* clean ruthenium (0001) surface, reaction MeSH → CH3S* + H* (by C-H scission; MeSH = methanethiol), 1.01 nm² cell: r2SCAN+rVV10 C-H distance at the transition state (a bond that the reaction breaks) 1.43 Å, lower bound on the transition state's imaginary frequency 873 cm-1
* bare Mo(110), reaction Mo(NtBu)2(NMe2)2 → C12H29MoN4* + H* (by C-H scission; Mo(NtBu)2(NMe2)2 = bis(tert-butylimido)bis(dimethylamido)molybdenum), 1.54 nm² cell: r2SCAN+rVV10 C-H distance at the transition state (a bond that the reaction breaks) 1.56 Å, lower bound on the transition state's imaginary frequency 1220 cm-1
* W(110) with a (2×1) overlayer of 0.5 ML O in threefold hollow sites, reaction aniline → C6H6N* + H* (by C-H scission, on the surface's metal atoms), 1.13 nm² cell: r2SCAN+rVV10 C-H distance at the transition state (a bond that the reaction breaks) 1.46 Å, lower bound on the transition state's imaginary frequency 726 cm-1, zero-point correction to the transition-state energy (relative to the separated reactants) -0.09 eV
* bare TiN(100), reaction aniline → C6H6N* + H* (by C-H scission, on the surface's metal atoms), 1.16 nm² cell: r2SCAN+rVV10 C-H distance at the transition state (a bond that the reaction breaks) 1.63 Å, lower bound on the transition state's imaginary frequency 794 cm-1, zero-point correction to the transition-state energy (relative to the separated reactants) -0.16 eV
* bare Cu(111), reaction Hf(OtBu)4 → C16H35HfO4* + H* (by C-H scission; Hf(OtBu)4 = tetrakis(tert-butoxo)hafnium), 1.48 nm² cell: r2SCAN+rVV10 C-H distance at the transition state (a bond that the reaction breaks) 1.75 Å, lower bound on the transition state's imaginary frequency 904 cm-1